MgGaF5 [C2/c], -2.4% biaxial strain in the (100) plane
functional: GW (G0W0@HSE06)
computed bandgap energy: 10.8 eV

MgIn2ZrN4 [Pmm2]
functional: GGA-PBEsol
cell volume per atom: 14 Å3/atom

tetragonal ordered Cs<sub>0.5</sub>K<sub>1.5</sub>S [I-42d]
functional: PBE0
remark: doubtful: it includes the strain energy of another functional's geometry
energy relative to the P-4m2 ordering: -3.953 meV/atom

tetragonal ZnRhSi<sub>2</sub> [P4/nmm], +1.5% uniaxial strain along [010]
functional: LDA
density of states N(E) averaged over approximately E<sub>F</sub> ± 0.2 eV: 0.293 states/eV per atom
E(ε) − E(0): 1.287 meV/atom
uniaxial stress σ (positive in tension): 1.711 GPa

tetragonal LiTiZr<sub>2</sub>O<sub>6</sub> [I4/m]
functional: r2SCAN+SOC
density of states N(E) averaged over approximately E<sub>F</sub> ± 0.2 eV: 0.283 states/eV per atom

tetragonal Mo<sub>3</sub>Pd<sub>2</sub> [I4/mmm]
functional: GGA-PBEsol
density of states N(E) averaged over approximately E<sub>F</sub> ± 0.2 eV: 0.918 states/eV per atom

rhombohedral Sn<sub>2</sub>AlTaO<sub>6</sub> [R-3]
functional: rev-vdW-DF2
harmonic mean of the directional hole effective masses: 0.484 m_e

Ag2CuAl4 [R3m], -2% biaxial strain in the (0001) plane
functional: HSE
remark: doubtful
density of states N(E) averaged over approximately E<sub>F</sub> ± 0.2 eV: 0.245 states/eV per atom